Simulation summary

ilmenite-type ZnSnO3 (space group R-3) was studied in r²SCAN (remark: without LO-TO splitting), where its highest phonon wavenumber at q = 0 (without LO–TO splitting) equals 633 cm^-1.
ScRhIn$_5$ (space group P4/mmm) was studied in PET-OMAD-S (machine-learned potential) (remark: without LO-TO splitting), where its highest phonon wavenumber at q = 0 (without LO–TO splitting) equals 203 cm^-1.
Within PET-OMat-S+D3(BJ) (machine-learned potential), AgHg$_2$AlTe$_4$ (space group I$\bar{4}$2m) (remark: without LO-TO splitting) is found to have a highest phonon wavenumber at q = 0 (without LO–TO splitting) of 303 cm^-1.
Within SevenNet-l3i5 (machine-learned potential), HfV$_2$SiC$_4$ (space group P3m1) (fixed HfCr$_2$SiC$_4$ cell) (remark: without LO-TO splitting) is found to have a highest phonon wavenumber at q = 0 (without LO–TO splitting) of 874 cm^-1.